DFT results

(001)-oriented orthorhombic ordered Cd$_{0.5}$Hg$_{0.5}$Te surface (Pnma, #62), 6.0 Å thin film
functional: HSE12s
calculated minimum direct band gap: 1.158 eV

(11$\bar{2}$0)-oriented rhombohedral InSbTe$_2$ surface (R3m, #160), 4.3 Å thin film
functional: HSE06
calculated minimum direct band gap: 1.545 eV

(100)-oriented orthorhombic HgCd$_2$Mg$_2$Te$_5$ surface (Imm2, #44), 4.6 Å thin film
functional: MS0
calculated minimum direct band gap: 2.380 eV

tetragonal PdKCsH$_2$ (I4mm, #107)
functional: PBEsol
calculated minimum direct band gap: 1.214 eV

monoclinic HfZrTiS6 (Cm, no. 8), two-dimensional crystal, 2 layers
functional: HSE12s
remark: doubtful: the run may have ended in a false, metastable or unconverged electronic or spin state
calculated minimum direct band gap: 1.550 eV

(010)-oriented monoclinic Sn$_5$PbTe$_6$ surface (C2/m, #12), 13.4 Å thin film
functional: r2SCAN
calculated minimum direct band gap: 0.631 eV

(010)-oriented orthorhombic SnBaS$_3$ surface (Pnma, #62), 5.9 Å thin film
functional: HSE06
calculated minimum direct band gap: 2.879 eV

AsS2 (C2)
functional: r2SCAN+D3(BJ)-ATM
calculated minimum direct band gap: 2.269 eV

(11$\bar{2}$0)-oriented rhombohedral Sr$_2$AsCl surface (R$\bar{3}$m, #166), 4.5 Å thin film
functional: LDA
calculated minimum direct band gap: 1.537 eV

Rb2CaSn2Se4 (C2/m), (010) surface, 4.2 Å film
functional: BLYP
calculated minimum direct band gap: 1.319 eV

hexagonal AuLiC$_2$ (P$\bar{6}$m2, #187)
functional: HISS+SOC
calculated minimum direct band gap: 2.603 eV

monoclinic Hg$_2$SnCs$_2$Te$_4$ (C2/m, #12)
functional: r2SCAN
calculated minimum direct band gap: 0.871 eV

(101)-oriented tetragonal CdSe surface (P4$_2$/mnm, #136), 11.2 Å thin film
functional: HISS
calculated minimum direct band gap: 2.522 eV
observed: bulk CdSe (hexagonal, P63mc): band gap = 1.7 eV

monoclinic AlCuSeTe (Cc, #9)
functional: r2SCAN+rVV10
calculated minimum direct band gap: 1.495 eV

(100)-oriented tetragonal Sn$_2$Pb$_3$SeTe$_4$ surface (I4/mmm, #139), 8.9 Å thin film
functional: HSE06
calculated minimum direct band gap: 0.943 eV

(100)-oriented tetragonal K$_2$CsAsO$_4$ surface (I$\bar{4}$2m, #121), 6.4 Å thin film
functional: HSE06
calculated minimum direct band gap: 4.335 eV